With MVS, we obtain for MgBi2O6 (001) (P42/mnm) (4.9 Å thick film) an E_vac − E_VBM of 6.85 eV.
Calculations on the (11-20) surface of Ga2Al2P3As (P3m1) (9.7 Å film) with r2SCAN+D4 yield an E_vac − E_VBM of 5.75 eV.
Calculations on Nb2O3 (0001) (R-3) (9.6 Å thick film) with PBEsol yield an E_vac − E_VBM of 4.88 eV.
With HISS, we obtain for a neutral magnesium-on-selenium antisite defect (Mg(Se)) in a sheet of CaMgP2Se6 (30-atom host supercell) (remark: doubtful) an E_vac − E_VBM of 6.30 eV.